DFT results

| Formula | Space group | Case | Theory | Result |
|---|---|---|---|---|
| Cl4 Hg6 Pt1 | C2/m | - | r2SCAN+rVV10 | ρ 8.52 g/cm³; cohesive energy E_c 1.93 eV atom⁻¹; density of states at the Fermi level 0.113 per eV per atom |
| F8 Ge1 Pb1 | P42/m | - | DFT (r2SCAN) | theoretical band-gap energy 2.3 eV |
| Au1 La1 Si2 Zn4 | P4/mmm | - | DFT (r2SCAN) | heat of formation -0.4 eV atom⁻¹ |
| Ge4 Rb2 Sr1 | R3m | temperature: 900, doping: 19 | r2SCAN's bands with HSE06's correction to the gap (with spin-orbit coupling) | theoretical band gap with SOC (negative for band overlap) 1.50 eV |